| crystal | space group | functional | remark | result |
|---|---|---|---|---|
| tetragonal Sc5 Zr4 | No. 139 | r2SCAN meta-GGA | - | net magnetic moment μ 0.00 μ_B/atom |
| tetragonal Co4 Sb2 Sc1 | No. 136 | r2SCAN meta-GGA | - | nearest-neighbour spacing d(Co–Co) 2.38 Å; shortest Co–Sb bond length 2.54 Å; shortest Sc–Sb bond length 2.98 Å |
| monoclinic Au3 Pd2 Sn2 | No. 12 | r2SCAN meta-GGA | - | Sn 5p orbital occupancy per atom 2.7; occupied Sn 5p band center relative to the Fermi level -4.21 eV |
| cubic Ir2 Mg1 Sc1 | No. 225 | r2SCAN meta-GGA | metallic, and in good metals electrons carry most of the heat | κ_el at 300 K from the Wiedemann–Franz relation 210 W m-1 K-1; B/G ratio 2.09; longitudinal speed of sound 4.80 km/s; transverse speed of sound 2.60 km/s; v_m 2.90 km/s; θ_Debye 345 K; minimal lattice thermal conductivity (k_min) 0.89 W m-1 K-1 |
| monoclinic C3H6BiI2NS2 | No. 15 | r²SCAN+rVV10 | - | Bi 6p orbital occupancy per atom 2.1; normalized first moment of the occupied Bi 6p projected density of states about the VBM -2.83 eV; C 2p orbital occupancy per atom 2.7; normalized first moment of the occupied C 2p projected density of states about the VBM -5.19 eV; S 3p orbital occupancy per atom 4.2; normalized first moment of the occupied S 3p projected density of states about the VBM -1.97 eV |
| CuVCl4 | P2/m | HSE06 hybrid DFT | - | calculated min. direct gap 0.33 eV |
| AlTe | Fmm2 | r²SCAN+rVV10 | - | E_hull 6 meV/atom; cohesive energy E_c 3.56 eV per atom; ρ 4.05 g/cm3; formation energy with SOC -0.426 eV per atom |
| tetragonal Al4 Ga1 Ir1 Y1 | No. 123 | r2SCAN meta-GGA | - | formation enthalpy -0.71 eV per atom |
| Hf2Ni6Al | P-3m1 | r2SCAN meta-GGA | - | resistivity–mean free path product along the worst axis 18.3 ×10⁻¹⁶ Ω m² |
| monoclinic F4 O2 Zn2 | No. 8 | r²SCAN+rVV10 | - | m_h* along a 5.0 mₑ; hole effective mass along [010] 15 mₑ |
| VCo3In2 | P4/mmm | r2SCAN meta-GGA | - | λ at the reflectance dip 610 nm; minimum reflectance of the dip 52 % |
| triclinic Cl8 H2 Rb1 Re1 | No. 2 | HSE06 hybrid DFT | - | calculated min. direct gap 0.96 eV |